Within harmonic transition-state theory on rev-vdW-DF2, the reaction HCl* → Cl* + H* on Ru/Si-terminated CsCl-type RuSi(110) precovered with 8.2 Cl per nm² (0.97 nm² of surface per periodic cell) (remark: this method missed its lab check on clean surfaces' barriers; the layer has a lower arrangement that the search missed; the surface itself rearranges; the layer rearranges into a higher form than its reference, and a lower one may exist; the search may have missed a lower arrangement of the layer) is found to have a decadic logarithm of the reactive sticking coefficient at 300 °C in the absence of blocking by the layer of -5.5.